Calculated properties

At the optB88-vdW//r2SCAN+rVV10 level, an inhibitor layer of ethanol (bound by EtOH → C2H5O* + H*, opening a bond of the surface) on methylated amorphous SiO2 (a model of SiOCH), with 2.8 Si-CH3 and 1.4 OH per nm² (1.45 nm² cell) (remark: r2SCAN+rVV10 missed its lab check on layers' densities and losses; one patch of a glass that a learned potential made; sensitive to the site; the slab may have a lower form; this layer may not form) shows a reaction energy per added molecule (from 0 to 0.7 per nm²) of -1.39 eV, a reaction energy per added molecule (from 0.7 to 1.4 per nm²) of -1.09 eV, a reaction energy per added molecule (from 1.4 to 2.1 per nm²) of -0.63 eV, a reaction energy per added molecule (from 2.1 to 2.8 per nm²) of -0.67 eV, a reaction energy per added molecule (from 2.8 to 3.4 per nm²) of -0.86 eV and a reaction energy per added molecule (from 3.4 to 4.1 per nm²) of -0.46 eV.

At the optB88-vdW on rev-vdW-DF2 geometries level, an ordered monolayer of the alcohol C10H5F17O (R-OH → RO* + H*, R = 1H,1H,2H,2H-perfluorodecyl, H* on a surface anion) on adsorbate-free monoclinic HfO₂(1̄11) surface (remark: not checked against measurements; a small difference, which magnifies errors; at one density or more, protons moved, so the layer isn't quite the equation's product) shows a reaction energy per added molecule (on going from 2.29 to 3.44 per nm², negative if favourable) of -2.3 eV.